First-principles data

We ran r2SCAN on the (210) orthorhombic O6SbSr2V surface (space group No. 33) and found that its surface energy is 0.59 J m⁻².